Crystal  Symmetry  Functional  Electronic DOS in a window of about ±0.4 eV centered on the Fermi energy [states/eV per atom]
Sc$_{5}$Co$_{2}$Au  Fmmm  r2SCAN+rVV10  0.957